Computed values

| formula | system | method | remark | lower bound for the base-10 logarithm of the ratio of uptake rates on clean, unterminated Ge versus SiO2 at 500 °C | lower bound for the base-10 logarithm of the ratio of uptake rates on clean, unterminated Ge versus SiO2 at 600 °C | high end of the range of log10(rate of uptake on adsorbate-free Ge / rate on SiO2) at 500 °C | high end of the range of log10(rate of uptake on adsorbate-free Ge / rate on SiO2) at 600 °C |
|---|---|---|---|---|---|---|---|
| clean p(2×2)-reconstructed Ge(100) surface with asymmetric dimers compared with amorphous SiO2 bearing 4.1 OH groups per nm² | initial uptake of SiCl4 with no inhibitor, precursor at 10 Pa | transition-state theory on r²SCAN+rVV10 (no better than guessing on published processes) | this method missed its lab check on sticking probabilities; first steps on ideal surfaces, not a film's selectivity; one patch of a glass that a learned potential made; the limits are for a further step that takes 1 s or no time; the reference surface relaxed to a lower form; the slab has a lower form; this approach missed its lab check on selectivity; uptake on bare Ge may be too low | 2.9 | 1.3 | 4.7 | 4.4 |